First-principles data

formula & symmetry & system & functional & calculated bandgap energy [eV] \\
\hline
Nb$_{2}$Cs$_{3}$Cl$_{15}$ & #2 & - & HSE06 & 2.99 \\
ordered K$_{0.5}$Li$_{1.5}$Au & #129 & nonmagnetic calculation & r2SCAN & 0.00 \\
Ni$_{3}$Ba$_{2}$ & #164 & - & r2SCAN & 0.00 \\
ScInP$_{2}$O$_{8}$ & #119 & - & r2SCAN & 4.78 \\
cation-ordered rock-salt NbLi$_{3}$O$_{4}$ & - & - & HSE06 & 5.52 \\
La$_{3}$ONSe$_{2}$ & #12 & - & HSE06 & 2.79 \\
NbMg$_{2}$BO$_{6}$ & #62 & - & HSE06 & 5.33 \\
Hg$_{2}$SO$_{4}$ & #13 & - & HSE06 & 3.12 \\
K3CuAu2Bi2 & C2/m & - & HSE06 & 1.29 \\
SnP$_{2}$Se$_{6}$ & #43 & - & HSE06 & 1.75 \\
Li$_{6}$GeSi$_{2}$O$_{9}$ & #36 & - & DD-r2SCANH with spin-orbit coupling & 8.61 \\
NaSc4Se5 & R3m & - & PBEsol & 0.00 \\
MgPt2Al2 & P-3m1 & - & PBEsol & 0.00 \\
BiScO4 & Cmmm & - & HSE06 & 1.75 \\
K$_{2}$GeAs$_{2}$ & #72 & - & G0W0 with spin-orbit coupling & 1.97 \\
ZnCa$_{2}$P$_{2}$ & #59 & - & HSE06 & 1.18 \\